Calculated properties

The band of the antisymmetric N-H stretch of NH2 bonded to two Hf (3 modes per cell) at the reacting site before the step N-H* + HfCl4 → N-HfCl3* + HCl on aminated monoclinic HfO$_{2}$(001) with 3.8 bridging NH$_{2}$ and 3.8 bridging OH per nm² (1.1 nm² surface cell) was studied in DFT (PBEsol), where its mean length of the bonds involved in the stretch equals 1.024 Å.

the gas-phase hydride-for-chloride exchange Cp2WH2 + SiCl$_{4}$ → Cp2WHCl + SiHCl$_{3}$ was studied in transition-state theory with Eckart tunneling on ωB97M-V//ωB97X-D3(BJ) (remark: not checked against measurements), where its log10 of the per-collision reaction probability at 100 °C in the high-pressure limit equals -26.2, its log10 of the per-collision reaction probability at 200 °C in the high-pressure limit equals -21.9, its log10 of the per-collision reaction probability at 300 °C in the high-pressure limit equals -19.1 and its log10 of the per-collision reaction probability at 400 °C in the high-pressure limit equals -17.1.

an isolated Mn adatom on Ag(111) under 3% biaxial compressive strain was studied in r2SCAN+rVV10 (remark: this method missed its lab check on metal adatoms), where its energy change on adsorbing an isolated atom on the surface (negative if bound) equals -1.897 eV.

Within B3LYP-D4/C-PCM, the third transition state in the aqueous cleavage of the Si-N bond of SiF2-NH in the ring SiF2NH(SiH2NH) (a cluster model of silicon nitride) by water (3 further explicit waters, in pure water, associative path; at this point: Si-N breaks) is found to have a length of the Si–N bond to the leaving group of 2.360 Å and an imaginary-mode frequency ν$_{i}$ (magnitude) of 132 cm⁻¹.

Ni at the Σ3 (111)[1-10] symmetric tilt grain boundary (coherent twin) in fcc Cu (1.51 solute atoms per nm²) was studied in r2SCAN meta-GGA (remark: this method missed its lab check; the solute's site lies off the boundary plane), where its minimum segregation energy over all sites, relative to the most stable bulk Cu site (negative if bound) equals 0.01 eV.

Arsenic at the tellurium position in cubic magnesium cadmium telluride (Mg$_{3}$CdTe$_{4}$) (P$\bar{4}$3m) (alloy with an ordered atomic arrangement) was studied in r2SCAN+rVV10, where its net atomic charge of As from Bader analysis, defect charge state +1 equals -1.35 e and its net atomic charge of As from Bader analysis, defect charge state -1 equals -1.83 e.

Within r2SCAN ΔSCF on r2SCAN+rVV10 geometries, a C atom (bonded to 3 H and C; one of 2 alike) of intact adsorbed acetylacetone (enol) on clean anatase TiO$_{2}$(101) surface (0.86 nm⁻² coverage) is found to have a C 1s binding energy (referenced to the vacuum level of the adsorbate-free surface, calibrated to one measured line) of 290.80 eV.

atomic F on the Al-terminated NiAl(100) surface (1.5 F atoms/nm², most stable site) was studied in rev-vdW-DF2 (remark: this method missed its lab check on pure metals; the clean slab may be magnetic), where its adsorption energy of F referenced to gaseous HF minus ½ H$_{2}$, negative if exothermic equals -2.23 eV.

Within DFT (PBEsol), O segregated at the Σ5 (210)[001] symmetric tilt grain boundary in fcc Al (1 solute atom per 0.89 nm²) (remark: the same calculation in r2SCAN missed its lab check) is found to have a min E$_{seg}$ vs. interstitial solute in bulk Al (E$_{seg}$ < 0: segregation favored) of -0.12 eV.

Within r2SCAN+rVV10 + harmonic transition-state theory on rescaled rev-vdW-DF2 geometries and vibrations, migration of the N atom deeper into Mo at its (111) surface (N coverage 9.7 nm⁻² (5 per cell), least strongly bound atom, lowest-energy subsurface site at depth ≤ 2.15 Å → lowest-energy site at depth 2.15–4.3 Å, others stay on the surface) (remark: not checked against measurements; the layer reconstructs the surface, and other reconstructions may be lower; metastable, as a structure with one of the layer's atoms under the surface lies lower; a whole plane shifted sideways, so it may depend on the slab's size; a lower minimum on the outer side makes the barrier from there higher; the saddle leads to a state with another adatom moved) is found to have a log10 k (k in s⁻¹) at 200 °C of -0.5, a log10 k (k in s⁻¹) at 300 °C of 1.9 and a log10 k (k in s⁻¹) at 400 °C of 3.6.

Within HSE06 on r2SCAN geometries, β-Ga$_{2}$O$_{3}$ (C2/m) with substitutional P_Ga at a concentration of 1.6×10²¹ cm⁻³ (4.17% of Ga sites) (ordered array of neutral impurities, 4 nearest-neighbor O, pure host's r2SCAN lattice, local symmetry C$_{s}$, spin-orbit coupling neglected) (remark: not checked against measurements; another form is close in energy, and other methods may prefer it; one dopant per cell can't show mixed charge states) is found to have a number of itinerant carriers in the host bands per dopant of 0.00.

Y on Ge's site in diamond-cubic Ge (Fd-3m) (at the measured lattice, charge 0, spin 1/2, about C3v symmetry, nucleus: Ge with 4 Ge at 2.46 to 2.52 Å, 2.52 Å from the atom with the most spin, mean of 3 alike) was studied in r2SCAN on HSE06 geometries (remark: this charge is never the stable one; probably depends on the cell's size; sensitive to the k-mesh), where its net spin within the atom's Voronoi cell equals 0.030 electrons.

Tc on Si's site in diamond cubic Si (Fd-3m) (net spin 2 μB at charge +1 and 1 μB at charge 0) was studied in r2SCAN meta-GGA (remark: one charge would lose its carrier to a band; this method missed its lab check), where its charge-state transition level (+/0) referenced to the VBM equals -0.15 eV and its charge-state transition level (+/0) under the CBM equals 0.92 eV. In experiments on Si (Fd-3m), the defect level below the conduction band is 0.35 eV (for Tc, donor).

Within ωB97M-V//ωB97X-D3(BJ), the Mo(NH$_{2}$)$_{2}$F$_{4}$···NH$_{3}$ precursor complex on the gas-phase protolysis pathway to Mo(NH$_{2}$)$_{3}$F$_{3}$ + HF (multiplicity: singlet) (remark: not checked against measurements) is found to have a relative enthalpy ΔH at 298 K (isolated reactants taken as zero) of -63.4 kJ mol⁻¹.

Within r2SCAN meta-GGA, a Zn atom (bonded to 4 O; 3.81 Å from the defect) at an O vacancy (charge 0; the missing O was bonded to 1 In and 2 Ga; nearest metals Ga at 1.5 Å, Ga at 1.8 Å, In at 2.9 Å, In at 2.9 Å and Zn at 3.2 Å) in amorphous In-Ga-Zn oxide (In:Ga:Zn = 1:2:1) (remark: not checked against measurements; a learned potential made the glass; with the core hole its sign may differ) is found to have an initial-state Zn 1s core-level shift (CLS) from the mean Zn binding energy in the defect-free film of 0.10 eV and an initial-state Zn 1s core-level binding energy shift relative to the same atom in the defect-free structure of -0.03 eV.

a near-interface oxygen vacancy at Al$_{2}$O$_{3}$/4H-SiC(0001) (5.4 Å into the amorphous Al2O3 from interface 1, the Si face, (0001), of 4H-SiC against Al2O3, total charge +1, reaction: H in the O vacancy → the vacancy + H on a nearby anion) was studied in HSE06 hybrid DFT (remark: one path at one site in one model; the products have a lower arrangement; not checked against measurements), where its barrier height for the reverse reaction equals 1.39 eV and its ΔE$_{rxn}$ equals 0.87 eV.